Calculated properties

compound; case; functional; remark; quadrupolar coupling C_Q(²H) [MHz]; quadrupole asymmetry parameter η
amorphous InGaZnO4; "H atom (of a hydroxyl; nearest O at 0.998 and 1.64 Å; its O has Zn at 1.91 Å (which has 3 O), In at 2.11 Å (6 O), Zn at 2.40 Å (5 O)) at interstitial H (charge -1; as a hydroxyl; nearest metals Zn at 2.2 Å, Zn at 2.4 Å, In at 2.8 Å, Ga at 2.9 Å and Zn at 3.1 Å)"; DFT-r2SCAN; "such values missed their lab check, which had only other elements; a learned potential made the glass; metals trap two of the electrons, and in HSE06 such forms are almost never as stable as charge +1; includes a lasting rearrangement of the glass"; 0.198; 0.09